DFT results

PET-MAD-S 1.6 (machine-learned potential) predicts that InGa2P2As [I-4m2] (remark: without LO-TO splitting) has a highest zone-center phonon of 343 cm⁻¹.
TPSS gives RbAuS<sub>2</sub> [Pmmm] a formation energy of -0.53 eV per atom.
DFT (PBEsol) gives Ti<sub>4</sub>AsSiN<sub>2</sub> [P-6m2] a lowest optical phonon at the zone centre (negative if imaginary) of 132.5 cm⁻¹, a resistivity from phonons at 300 K (in the basal plane) of 19.19 μΩ cm, a resistivity from phonons at 300 K (along c) of 49.21 μΩ cm, an electron-phonon coupling constant λ of 0.328 and an electrons' mean free path at 300 K of 6.393 nm.
HSE06 hybrid DFT predicts that Sr<sub>2</sub>CdAsSb [Cmc2<sub>1</sub>] (+1% biaxial strain in the (010) plane) has a calculated band gap of 0.94 eV.
DFT-LDA gives Pt<sub>5</sub>AlSi [P4/mmm] a volume of 14.6 Å³ per atom.
optB88-vdW predicts that Hg2Zn4TeSSe4 [C2, no. 5] (remark: doubtful: it includes the strain energy of another functional's geometry) has a formation energy of -0.49 eV per atom.
DFT (PBEsol) gives Ti<sub>2</sub>AuNiAl<sub>2</sub> [P-6m2] an elastic constant C33 of 185.5 GPa, an elastic constant C44 of 47.40 GPa, a Drude plasma energy (mean over directions) of 4.316 eV, a Drude plasma energy (in the basal plane) of 2.566 eV, a Drude plasma energy (along c) of 6.536 eV and a resistivity times mean free path, ρλ (mean over directions) of 9.559 10⁻¹⁶ Ω m².
r2SCAN meta-GGA predicts that In<sub>4</sub>PAs<sub>2</sub>Sb [I-4] has a calculated band gap of 0.17 eV.
r2SCAN meta-GGA predicts that ZnCd3SSe2Te [Cm] (+1% uniaxial strain along [010]) has a lowest optical phonon at the zone centre (negative if imaginary) of 33.11 cm⁻¹.
DFT (PBEsol) gives lithium hexafluorotantalate [Fm-3m] (on the lattice of LiVF6) a lowest optical phonon at the zone centre (negative if imaginary) of -77.08 cm⁻¹, a mean electronic relative permittivity of 2.143, a long-wavelength refractive index (mean over directions) of 1.464 and a birefringence (extraordinary less ordinary index) of 0.000.
MS-B86bl gives TiMnTe<sub>4</sub> [P-3m1] (at 1.5 GPa) a density of states within about 0.2 eV of the Fermi level of 0.518 states/eV per atom, a spin polarisation near the Fermi level of 36.86 % and a largest spin moment on one atom of 3.306 μB.
HISS+SOC gives Al<sub>2</sub>ZnGeO<sub>6</sub> [R3] a lowest optical phonon at the zone centre (negative if imaginary) of 142.3 cm⁻¹.
DD-r²SCANH predicts that K2InBiCl6 [R3] (+3.38% shear strain between [11-20] and [0001]) has a calculated smallest direct gap of 4.141 eV.
PET-OMAD-S (machine-learned potential) predicts that B2 MgY has a shear modulus (Hill average) of 21.43 GPa, a Young's modulus (Hill average) of 54.71 GPa, an elastic constant C11 of 51.55 GPa, an elastic constant C12 of 35.35 GPa, an elastic constant C44 of 40.14 GPa and a Poisson's ratio (Hill average) of 0.276. In the lab, it shows a shear modulus of 26.8 GPa (Voigt average from measured stiffnesses), a C11 of 53.3 GPa, a C12 of 36.4 GPa and a C44 of 39 GPa.
optB88-vdW gives MnNi<sub>3</sub>S<sub>4</sub> [P-43m] a density of states within about 0.2 eV of the Fermi level of 0.595 states/eV per atom.
HSE06 hybrid DFT gives Tl<sub>2</sub>NiBr<sub>5</sub> [I4mm] a magnetic moment of 0.12 μB per atom.
r2SCAN meta-GGA gives CaMg<sub>2</sub>Sb<sub>2</sub>O<sub>8</sub> [P-3] (remark: without LO-TO splitting) a highest zone-center phonon of 933 cm⁻¹.
DFT (PBEsol) gives Sr<sub>2</sub>GaSi<sub>3</sub> [Pmm2] a calculated band gap of 0.00 eV.
r2SCAN meta-GGA gives Cs<sub>2</sub>SrMnI<sub>2</sub>Br<sub>4</sub> [I4/mmm] a volume of 39.5 Å³ per atom.
HSE06 hybrid DFT predicts that CaTiV<sub>2</sub>O<sub>8</sub> [I-4m2] (on the lattice of CaZrV2O8) has a calculated smallest direct gap of 2.944 eV.
LAK predicts that ScSn [Cmcm] has a density of states within about 0.2 eV of the Fermi level of 0.560 states/eV per atom and a mean Fermi velocity of 4.578 10⁵ m/s.
SevenNet-0 (machine-learned potential) gives YNiP<sub>2</sub> [I-4m2] an elastic constant C44 of 44.25 GPa, a Poisson's ratio (Hill average) of 0.335, a longitudinal speed of sound in a polycrystal of 5.722 km/s, a transverse speed of sound in a polycrystal of 2.851 km/s and an elastic Debye temperature of 370.9 K.
r2SCAN meta-GGA predicts that LaNi3Cu2 [P6/mmm] has a lattice constant a of 5.049 Å, a lattice constant c of 3.926 Å, a density of 8.467 g/cm³, a mean distance to the nearest neighbour of 2.524 Å, a shortest distance from Cu to its first shell of neighbours of 2.445 Å and a longest distance from Cu to its first shell of neighbours of 2.445 Å.
MACE-MPA-0 (machine-learned potential) predicts that MgTiN<sub>2</sub> [I4<sub>1</sub>/amd] (remark: without LO-TO splitting) has a highest zone-center phonon of 529 cm⁻¹.